r²SCAN gives CrWSb2 (P-3m1) (remark: doubtful: it includes the strain energy of another functional's geometry) a formation energy from the elements of 0.34 eV/atom.
PBEsol gives Co2AuIn2 (P3m1) a density of 10.94 g/cm3, a mean NN distance of 2.548 angstrom, a lattice parameter a of 4.277 angstrom, a c of 5.218 angstrom and a Co-site bond length averaged over the 11 nearest neighbours of 2.692 angstrom.
PBEsol gives Ga4SbAs3 (P3m1) a mean atomic volume of 24.1 Å3/atom.
GFN1-xTB (tight binding) gives α-Si3N4 (P31c) (+0.5% biaxial strain in the (0001) plane) a total energy per atom referenced to zero strain of 0.616 meV per atom and an average in-plane normal stress (+ tensile, − compressive) of 1.769 GPa.